compound  symmetry  method  formation energy from the elements [eV atom⁻¹]
CaZn2AsBi  P3m1, #156  LDA  -0.46